First-principles data

PdTe5 (space group P4/mmm, tetragonal) (wavelength: 532, thickness: 10) was studied in DFT (PBEsol), where its reflectance at 532 nm equals 86 %, its plasmonic quality −ε1/ε2 at 532 nm equals 2.69, its lightness L* equals 94, its redness a* equals -1, its yellowness b* equals 5 and its chroma C* equals 5.